Computed values

compound & case & theory & remark & binding energy against the free atom (positive if bound) [eV] \\
\hline
single Sb adatom on uncoated GaN(10$\bar{1}$0) & unreacted with the surface & DFT (PBEsol) & the same calculation in r2SCAN+rVV10 missed its lab check & 2.42 \\
Al adatom on Al(111) & unreacted with the surface & DFT (PBEsol) & the same calculation in r2SCAN+rVV10 missed its lab check & 2.97 \\
single Rh atom adsorbed on Ru(0001) with a monolayer of H in the fcc hollow sites & including any reaction with the surface & r2SCAN+rVV10 & this method missed its lab check; it reacts with the surface, and a lower structure may well be missing & 4.00 \\
a single Pd adatom on hydroxylated α-Al2O3(0001), with 15.3 bridging OH per nm² & unreacted with the surface & HSE06+D3(BJ)//r2SCAN+rVV10 & the same calculation in r2SCAN+rVV10 missed its lab check; the program warned about an electronic state & 1.10 \\
single Mn adatom on uncoated TiN(100) & unreacted with the surface & DFT (PBEsol) & the same calculation in r2SCAN+rVV10 missed its lab check & 1.85 \\
single Rh adatom on bare rutile TiO2(110) & unreacted with the surface & rev-vdW-DF2 & the same calculation in r2SCAN+rVV10 missed its lab check; depends on the slab's thickness & 2.84 \\
single Ru adatom on uncoated GaAs(110) & including any reaction with the surface & DFT (PBEsol) & the same calculation in r2SCAN+rVV10 missed its lab check; it reacts with the surface, and a lower structure may well be missing & 5.52 \\
single W adatom on Si(100)-(2×1), with one OH and one H on each dimer, and every OH on the same side of the row & including any reaction with the surface & rev-vdW-DF2 & the same calculation in r2SCAN+rVV10 missed its lab check; an atom lies within the surface; it reacts with the surface, and a lower structure may well be missing & 4.92 \\
a single Ta adatom on monolayer MoS2 & unreacted with the surface & HSE06+D3(BJ)//r2SCAN+rVV10 & the same calculation in r2SCAN+rVV10 missed its lab check; rests on an intact structure that is metastable against reacting with the surface & 3.05 \\
a single Mo adatom on bare TiC(100) & unreacted with the surface & r2SCAN+rVV10 & this method missed its lab check & 3.30 \\
a single Ir adatom on bare hexagonal La2O3(0001) & including any reaction with the surface & rev-vdW-DF2 & the same calculation in r2SCAN+rVV10 missed its lab check; it reacts with the surface, and a lower structure may well be missing & 3.28 \\
single Au adatom on α-cristobalite SiO2(101) with 4.9 F per nm² & unreacted with the surface & HSE06+D3(BJ)//r2SCAN+rVV10 & the same calculation in r2SCAN+rVV10 missed its lab check & 0.25 \\
single Ru adatom on chlorinated monoclinic HfO2(-111), with 2.3 terminal Cl and 6.9 bridging Cl per nm² & including any reaction with the surface & r2SCAN+rVV10 & this method missed its lab check; may include a change of the surface itself; it reacts with the surface, and a lower structure may well be missing & 3.59 \\
a single W adatom on monolayer MoSe2 & unreacted with the surface & rev-vdW-DF2 & the same calculation in r2SCAN+rVV10 missed its lab check; rests on an intact structure that is metastable against reacting with the surface & 1.74 \\
isolated Ag atom on a single WSe$_2$ layer & unreacted with the surface & DFT (PBEsol) & the same calculation in r2SCAN+rVV10 missed its lab check & 0.69 \\
single Rh adatom on uncoated MgO(100) & unreacted with the surface & DFT (PBEsol) & the same calculation in r2SCAN+rVV10 missed its lab check & 1.97 \\